{"formula": "N2OSi2", "sg": "Cmc21", "xc": "BEEF-vdW", "bulk modulus B [GPa]": 125}
{"formula": "CaZn2", "sg": "Imma", "xc": "HSE06", "bulk modulus B [GPa]": 43}
{"formula": "cubic Cl3CsPb", "sg": "Pm-3m", "xc": "LDA", "bulk modulus B [GPa]": 30, "observed": "bulk modulus 20.5 GPa (cubic perovskite, single crystal, 323 K, adiabatic, Hill average from single-crystal elastic constants, ultrasonic pulse)"}
{"formula": "akimotoite (MgO3Si)", "xc": "rev-vdW-DF2", "bulk modulus B [GPa]": 196, "observed": "bulk modulus 212 GPa (ilmenite, adiabatic)"}